DFT results

With PBEsol, we obtain for cleavage fracture on a (0001) plane decorated with Ni_Co substitutional defects in Co (cobalt metal) (P6<sub>3</sub>/mmc, No. 194) (Ni coverage 4.78 atoms nm⁻² or 1 per 4 primitive 1×1 cells, no net cell charge, cleavage through a 1.98 Å interlayer gap) (remark: not checked against measurements) a change in rigid work of separation per Ni atom relative to the pure crystal of -0.08 eV, a critical cleavage stress σ<sub>c</sub> for rigid separation of 35.9 GPa and a relative change in peak traction with respect to the pure crystal of -1.2 %.